Compound	Case	Functional	Remark	Average length of the stretching bonds [Å]	Cartesian harmonic force constant k coupling the two atoms along their bond [eV/Å²]
Si(001)-2×1 with all other surface sites capped by H	band of the symmetric Ge-H stretch of GeH3 bonded to Si (one mode per cell) at the reacting site after the step Ge2H6(g) → GeH3* + GeH3* (at the two atoms of one dimer (bare Si and bare Ge)), 2.4 nm² cell	r2SCAN+rVV10	the product may have lower forms	1.531	15.6